DFT results

InTlF₆ [R-3]
functional: TASK
remark: doubtful
directionally averaged hole effective mass (harmonic mean): 2.170 m_e

AlCd₂CuTe₄ [I-42m]
functional: AM05
directionally averaged hole effective mass (harmonic mean): 0.219 m_e

CdI2-type NiO₂, -1.5% [0001] uniaxial strain
functional: LAK
remark: doubtful
directionally averaged hole effective mass (harmonic mean): 3.721 m_e

C₆H₁₂N₂PdS₄ [P-1], at 1.5 gigapascals
functional: rev-vdW-DF2
directionally averaged hole effective mass (harmonic mean): 2.409 m_e

BiAgCs₂Cl₆ double perovskite
functional: r²SCAN
directionally averaged hole effective mass (harmonic mean): 0.437 m_e

In₂Cd₄AsPN₈ [Pm], in the Zn₄In₂AsPN₈ lattice
functional: r²SCAN
remark: doubtful
directionally averaged hole effective mass (harmonic mean): 1.200 m_e

Al4SSe5 [C2/m]
functional: r2SCAN-L
directionally averaged hole effective mass (harmonic mean): 0.870 m_e

C₃H₁₂TlN [R3m], at 3 gigapascals
functional: LDA
remark: doubtful
directionally averaged hole effective mass (harmonic mean): 1.017 m_e

Zn3HgSe4 [Fmm2], Amm2 order
functional: GGA-PBEsol
directionally averaged hole effective mass (harmonic mean): 0.136 m_e
relative energy E_rel (reference: Pmm2 ordering): -2.873 meV/atom

MoTe2 [P-6m2], at 2 GPa
functional: AK13
remark: doubtful
directionally averaged hole effective mass (harmonic mean): 1.873 m_e

AgNCO [P2₁/m], at 3 gigapascals
functional: rev-vdW-DF2
remark: doubtful
directionally averaged hole effective mass (harmonic mean): 1.194 m_e

C₂H₆Br₅SeTa [Cmc2₁], ε_biax = +1.6% in the (100) plane, all other strains zero
functional: rVV10
directionally averaged hole effective mass (harmonic mean): 2.455 m_e
strain energy E_s: 0.840 meV/atom
average in-plane stress (tensile positive): 0.420 GPa

AlB₄N₅ [I-4], -3% [001] uniaxial strain
functional: GGA-PBEsol
directionally averaged hole effective mass (harmonic mean): 0.612 m_e
strain energy E_s: 9.746 meV/atom
stress along the uniaxial loading direction (positive for tension): -15.04 GPa

SbIn₃S₄Te₂ [Cm]
functional: GGA-PBEsol
remark: doubtful
directionally averaged hole effective mass (harmonic mean): 0.787 m_e

Ga₂Ba₃O₆ [I4/mmm], at 10 gigapascals
functional: r²SCAN
directionally averaged hole effective mass (harmonic mean): 1.180 m_e

Li₂Ca₂STeF₂ [P4mm]
functional: LDA
directionally averaged hole effective mass (harmonic mean): 0.557 m_e

BeNaKGeBr₆ [R3]
functional: r²SCAN
remark: doubtful
directionally averaged hole effective mass (harmonic mean): 3.192 m_e

LaLiCdAs2 [P3m1]
functional: r²SCAN
directionally averaged hole effective mass (harmonic mean): 0.260 m_e

C₁₅H₃₀InN₃O₃S₃ [P-1], at 1.5 gigapascals
functional: rVV10
remark: doubtful
directionally averaged hole effective mass (harmonic mean): 5.193 m_e

MgGeO₃ ilmenite, -1% [1-100] uniaxial strain
functional: r²SCAN
remark: doubtful
directionally averaged hole effective mass (harmonic mean): 1.664 m_e

C18H10Cl2 [P-1], at 2 GPa
functional: LDA
directionally averaged hole effective mass (harmonic mean): 2.318 m_e

Au₂Ba₄AsP [P2/m]
functional: WC
remark: doubtful
directionally averaged hole effective mass (harmonic mean): 0.696 m_e

Cr₃As₂O₈ [P-1]
functional: r²SCAN
remark: not the ground state; doubtful
directionally averaged hole effective mass (harmonic mean): 4.320 m_e

FeBiO₃ [P4mm], +1.5% [100] uniaxial strain
functional: r2SCAN+rVV10
remark: doubtful
directionally averaged hole effective mass (harmonic mean): 3.014 m_e